Computed values

Calculations on Ir2InSi (space group P2/m) with r2SCAN meta-GGA yield a plasma frequency of 5.91 eV, a rms Fermi velocity of 10.5 ×10⁵ m/s, a resistivity times mean free path of 15.1 ×10⁻¹⁶ Ω m², a lowest plasma frequency of 5.25 eV, a highest plasma frequency of 6.84 eV and a resistivity times mean free path along best axis of 11.4 ×10⁻¹⁶ Ω m².
Calculations on YRh2Si2 (space group P4/nmm) with r2SCAN meta-GGA yield a plasma frequency of 4.35 eV, a rms Fermi velocity of 4.70 ×10⁵ m/s, a resistivity times mean free path of 13.2 ×10⁻¹⁶ Ω m², a lowest plasma frequency of 2.95 eV, a highest plasma frequency of 4.90 eV and a resistivity times mean free path along best axis of 10.8 ×10⁻¹⁶ Ω m².
Calculations on Y2NbPd9 (space group P4/mmm) with r2SCAN meta-GGA yield a plasma frequency of 3.21 eV, a rms Fermi velocity of 6.89 ×10⁵ m/s, a resistivity times mean free path of 33.7 ×10⁻¹⁶ Ω m², a lowest plasma frequency of 3.15 eV, a highest plasma frequency of 3.24 eV and a resistivity times mean free path along best axis of 31.9 ×10⁻¹⁶ Ω m².
With r2SCAN meta-GGA, we obtain for NbV6Mo5 (space group Cmmm) a plasma frequency of 6.50 eV, a rms Fermi velocity of 5.14 ×10⁵ m/s, a resistivity times mean free path of 6.80 ×10⁻¹⁶ Ω m², a lowest plasma frequency of 5.88 eV, a highest plasma frequency of 7.17 eV and a resistivity times mean free path along best axis of 5.84 ×10⁻¹⁶ Ω m².